Calculated properties

| compound | space group | case | theory | result |
|---|---|---|---|---|
| gallium monoselenide | P$\bar{6}$m2 | Ir$_{Se}$ (site 2 of 2), x_Ir = 25% | r2SCAN+D3(BJ) | a-axis lattice constant 3.660 Å; unit cell dimension c 15.28 Å; ⟨d$_{NN}$⟩ (dopant site, 3-fold coordination) 2.444 Å; change in average atomic volume -9.604 % |
| La2PdZn4Ga3 | P-4m2 | neutral Pd-on-Zn antisite (site 3 of 3), 30-atom cell | BEEF-vdW | electronic density of states near the Fermi level (within about 0.4 eV) 0.473 states/eV per atom |
| Mg4In5Ga | - | (001) film, about 14 Å thick (on the ordered crystal's own axes), with Hg for the outermost In | GGA-PBEsol | average nearest-neighbor distance 2.930 Å; distance between the outermost atomic planes 11.61 Å; distance from a substituted site to the nearest host atom in the film 2.844 Å |
| HgGa$_{2}$S$_{2}$Se$_{2}$ | C2 | In$_{Hg}$, substitution level 1/5 | r2SCAN+D4 | calculated largest energy gap near the Fermi level 1.543 eV; calculated energy gap between occupied and unoccupied states 0.000 eV |
| VW$_{2}$Si$_{6}$ | I4/mmm | (110) surface plane, 4.5 Å thick film | GGA-PBEsol | E$_{vac}$ − E$_{F}$ 4.44 eV |
| LaAuO | R-3m | (11-20) surface, 6.1 Å film | HSE06 | calculated minimum direct band gap 1.521 eV |
| CoNi$_{4}$Al$_{5}$ | C2/m | - | GGA-PBEsol | lowest Γ-point phonon frequency excluding acoustic modes (imaginary reported as negative) 133.9 cm^-1 |
| LaCeNi$_{2}$Bi$_{2}$ | P$\bar{4}$m2 | - | GGA-PBEsol | crystal density 9.559 g/cm^3; average nearest-neighbor distance 2.826 Å; average distance from La to its 4 nearest neighbors 2.896 Å; average distance from Ce to its 4 nearest neighbors 2.792 Å |